Calculated properties

crystal  system  functional  remark  result
a-InGaZnO4 slab with 6.9 surface OH per nm²  reaction HfCl4 → HfCl3* + Cl*, surface cell area 1.16 nm², p = 10 Pa  transition-state theory on rev-vdW-DF2//r²SCAN+rVV10  this method missed its lab check on sticking probabilities; a lower path may exist; an unconfirmed saddle; includes a rearrangement of the surface; one patch of a glass that a learned potential made; other bonds change too; the adsorbed molecule has a nearly broken bond; the slab has a lower form; with estimated vibrations  Arrhenius activation energy at 250 °C, relative to the adsorbed state 1.25 eV; log10 of the rate constant from the adsorbed state in s⁻¹ at 250 °C 0.7; base-10 logarithm of the per-site forward rate in s⁻¹ at 250 °C, assuming no reverse reaction 0.7
CH3C(CH)NC(CH3)(O)NC(CH2)CH2/Cu(111)  -  rev-vdW-DF2  -  adsorbate net charge from Bader charge analysis -1.73 e; adsorption-induced work function change at a coverage of one adsorbate per 1.41 nm² -0.73 eV; wavenumber of the stiffest harmonic adsorbate mode 3098 1/cm